| compound | case | functional | remark | result |
|---|---|---|---|---|
| vacant O site with 2 neighboring Hf exchanged for 2 La near the boundary between an amorphous HfO2 film and the underlying amorphous InGaZn4O7 | 0.2 Å into the a-HfO2 from interface 1 | HISS | one site in one model; the same calculation in HSE06 missed its lab check | transition level above valence band of amorphous InGaZn4O7 (+2/0) 2.15 eV |
| extra H atom at an interstitial site near the amorphous Al2O3/amorphous InGaZn4O7 interface | distance to interface 1 = 1.2 Å, in a-InGaZn4O7, CN(O) = 1 at q = +1, CN(In) = 1 at q = -1 | TASK | one site in one model; a metastable level in HSE06; the glass itself may hold the carrier; the same calculation in HSE06 missed its lab check | transition level above valence band of amorphous InGaZn4O7 (0/-1) 0.75 eV |